Simulation summary

With DFT-r2SCAN, we obtain for InGa2CrS6 [C2/c] a calculated least direct gap slope with log volume of -1.79 eV, a log moment slope with log volume of 0.38 and a hydrostatic bulk modulus of 76.9 GPa.

Calculations on CsLi2UBr6 [C2/c] with r²SCAN+U yield an other spins edge below the valence band top of 2.31 eV and an other spins edge above the conduction band bottom of 0.24 eV.

With DFT-r2SCAN, we obtain for Rb2CdCr2O8·2H2O [P-1, #2] a hole mass (at 19° from the normal to the ab plane) of 4.2 m_e, a hole mass (at 31° from [1−10]) of 4.9 m_e and a hole mass (at 14° from b) of 12 m_e.

Calculations on KRbGeSe2S [C2/m, #12] with r²SCAN+rVV10 yield a hole mass (along b) of 0.69 m_e, a hole mass (at 10° from c) of 4.4 m_e and a hole mass (at 10° from the normal to the bc plane) of 8.9 m_e.

With DFT-r2SCAN, we obtain for GaPt2SrGe [P4/nmm, #129] a states at the Fermi level per eV per atom of its element (Sr 4d) of 0.37, a states at the Fermi level per eV per atom of its element (Pt 5d) of 0.30, a states at the Fermi level per eV per atom of its element (Ga 4s) of 0.089, a states at the Fermi level per eV per atom of its element (Ga 4p) of 0.36, a states at the Fermi level per eV per atom of its element (Ge 4s) of 0.048 and a states at the Fermi level per eV per atom of its element (Ge 4p) of 0.43.

With r²SCAN+rVV10, we obtain for YbNaFr2Cl6 [Fm-3m, #225] an electrons per atom (filled shells, Yb 5d) of 2.0, an electrons per atom (filled shells, Yb 4f) of 13.1, a band centre from the valence band top (filled shells, Yb 4f) of -1.41 eV, an electrons per atom (filled shells, Cl 3p) of 5.6 and a band centre from the valence band top (filled shells, Cl 3p) of -1.05 eV.

With r²SCAN+SOC, we obtain for NbSe2ICl [P-1] a valence spin splitting of 0.00 meV, a valence spin splitting coefficient α of 0.00 eV Å, a conduction spin splitting of 0.00 meV and a conduction spin splitting coefficient α of 0.00 eV Å.

Calculations on C22H26Cl2N6Pd [P-1] with r²SCAN+rVV10 yield a volume of 9.6 Å³ per atom.

With DFT-r2SCAN, we obtain for HfScLa2As4 [P2/m, #10] a states at Fermi level with spin-orbit coupling of 0.24 per eV per atom.

Calculations on SrMg30TiO32 [P4/mmm] with r²SCAN+U yield an electron density of states mass of 0.26 m_e, an effective density of conduction states at 300 K of 3.4e+18 per cm³, a distance to the next conduction band of its spin of 0.57 eV, a distance to the conduction bottom of the other spin of 0.04 eV, a hole density of states mass of 20 m_e and an effective density of valence states at 300 K of 2.3e+21 per cm³.

Calculations on FeW2B2 [Immm, #71] with DFT-r2SCAN yield a formation energy of -0.36 eV per atom.

Calculations on CuAu-ordered GaAs0.5P0.5 with DFT-r2SCAN yield a bulk modulus of 80 GPa.

Calculations on BaCaRh2In4 [Amm2] with DFT-r2SCAN yield a unscreened plasma energy of free electrons of 3.95 eV, a least unscreened plasma energy over polarisations of 2.90 eV, a lowest plasmon of 11.20 eV, a plasmonic quality −ε1/ε2 at 633 nm of 0.11, a sunlight absorbed by an opaque piece of 42 % and a daylight through a 10 nm film of 32 %.

Calculations on Zn5Ag [Amm2, #38] with DFT-r2SCAN yield a colour CIELAB (L*) of 88, a colour CIELAB (a*) of 0.00, a colour CIELAB (b*) of -4 and a colour CIELAB (C*) of 4.

Calculations on Eu2GeRuO8 [P1] with DFT-r2SCAN yield a net magnetic moment of 1.17 μB per atom.

Calculations on In2PdSc [I4/mmm, #139] with DFT-r2SCAN yield a reflectance (450 nm) of 53 %, a reflectance (550 nm) of 58 %, a reflectance (633 nm) of 63 % and a reflectance (650 nm) of 63 %.

With DFT-HSE06, we obtain for ZnMgAgF6 [C2/c, #15] a calculated band gap of 2.74 eV.

With DFT-r2SCAN, we obtain for FeB [Cmcm, #63] a mean spins with what they induce (Fe) of 1.91 μB.

Calculations on CoNa2KO4 [I-42m, #121] with r²SCAN+U yield a formation energy of -1.33 eV per atom.

With DFT-r2SCAN, we obtain for In11Mg [P4/mmm, #123] a reflectance (450 nm) of 91 %, a reflectance (550 nm) of 91 %, a reflectance (633 nm) of 90 % and a reflectance (650 nm) of 90 %.

Calculations on MnTl2Cl6 [Fm-3m, #225] with r²SCAN+U+rVV10 yield a net magnetic moment of 0.00 μB per atom.

Calculations on PrKTe4 [P4/nbm, #125] with r²SCAN+rVV10 yield an electron mass (in the ab plane) of 0.36 m_e and an electron mass (along c) of 6.4 m_e.

With DFT-r2SCAN, we obtain for VRu2Ge [P4/mmm, #123] a mean interband ε2 from 800 to 2500 nm of 23.

With DFT-r2SCAN, we obtain for Sn7Ir2La3 [Cmmm, #65] a states at the Fermi level of 0.48 per eV per atom.